First-principles data

Formula, Case, Method, Electron affinity (EA) [eV]
WSe2, "sheet, +4% biaxial strain in its plane", HSE06, 4.0
CaCl2, "sheet, +2.4% biaxial strain in its plane", HSE06, 1.8
TiS2, "sheet, on the lattice of ZrS2", PBE, 5.9
TiSnS4, "sheet, +3% biaxial strain in its plane", PBE, 6.3